Computed values

According to r2SCAN meta-GGA, Ca4SeS5 (Cm) has a formation energy from the elements of -1.78 eV per atom.

According to r2SCAN meta-GGA, Na2GeBrCl3 (Amm2) has an electron band mass of 0.62 mₑ.

According to DFT (PBEsol), InGaAl2Sb3As (Cm) has an atomic volume of 28.7 Å³/atom.

According to DFT-LDA, Cd4S3Te (Cm) (-0.5% uniaxial strain along [100]) has an atomic volume of 26.5 Å³/atom.

At the AM05 level, Li2Cd2PSb (R3m) shows a formation energy from the elements of -0.35 eV per atom.

According to HSEsol, SrAgSn (Imm2) has a density of states N(E) averaged over approximately E_F ± 0.2 eV of 0.277 states/eV per atom.

At the r2SCAN meta-GGA level, Rb2Ga2SiGe (P-6m2) (remark: without LO-TO splitting) shows a highest Γ-point phonon frequency of 359 1/cm.

According to DFT-LDA, Sr2Rh (Fm-3m) has a density of states N(E) averaged over approximately E_F ± 0.2 eV of 0.939 states/eV per atom and a mean Fermi speed of 3.333 10⁵ m/s.

At the DFT (PBEsol) level, MgCd2Zn3S6 (P3m1) shows a Debye temperature (elastic) of 287.1 K.

At the r2SCAN meta-GGA level, Mg4ZnGa (P4/mmm) (remark: doubtful) shows a density of states N(E) averaged over approximately E_F ± 0.2 eV of 0.294 states/eV per atom.

At the PET-MAD-S 1.6 (machine-learned potential) level, RuPdGa2 (P4/mmm) (remark: without LO-TO splitting) shows a highest Γ-point phonon frequency of 242 1/cm.

According to HSE06+D3(BJ), BiSbSTeSe (Cm) (under biaxial strain of -1% in the (100) plane) has a computed minimum direct band gap of 0.629 eV.

According to MACE-MPA-0 (machine-learned potential), InGaPSb (P3m1) (applied [0001]–[1-100] shear of +6.75%) has a lowest ω_opt(Γ) (< 0 if imaginary) of 51.33 1/cm.

At the DFT (PBEsol) level, SrZnSb (C2/m) (remark: without LO-TO splitting) shows a highest Γ-point phonon frequency of 184 1/cm.

At the evGW0@r2SCAN level, AlBNP (Pmc2_1) (+3% equibiaxial strain in (100), other strain components zero) shows a computed band-gap energy of 1.77 eV.

According to r2SCAN meta-GGA, CsRbCl2 (P4/mmm) (remark: doubtful) has a harmonic mean of the directional hole effective masses of 1.558 mₑ.